Calculated properties

low-density a-InGaZnO₄ model with ρ = 4.75 g·cm⁻³, In atom (bonded to 6 O at 2.11 to 2.30 Å), defect-free, quenched sample 2; r2SCAN meta-GGA (remark: such values missed their lab check, which had only other elements; a learned potential made the glass); C_Q(¹¹⁵In) 212 MHz; quadrupolar asymmetry parameter η_Q 0.45
amorphous In-Ga-Zn-O (In:Ga:Zn = 4:1:1), In atom (bonded to 6 O at 2.07 to 2.43 Å), defect-free, quenched sample 1; LAK on r²SCAN geometries (remark: such values missed their lab check, which had only other elements; a learned potential made the glass); C_Q(¹¹⁵In) 255 MHz
amorphous In-Ga-Zn-O (In:Ga:Zn = 10:1:1), In atom (with a share of the trapped electrons; neighbours O at 2.06, 2.14 and 2.19 Å; nearest metal In at 3.07 Å; 3.76 Å from the defect) at interstitial H (charge -1; as a hydroxyl; nearest metals In at 2.6 Å, In at 2.7 Å, In at 2.7 Å, In at 2.8 Å and In at 2.9 Å); HSE06 on r²SCAN geometries (remark: such values missed their lab check, which had only other elements; a learned potential made the glass; it may ionize in a larger cell; metals trap two of the electrons, and in HSE06 such forms are almost never as stable as charge +1); C_Q(¹¹⁵In) -196 MHz; quadrupolar asymmetry parameter η_Q 0.58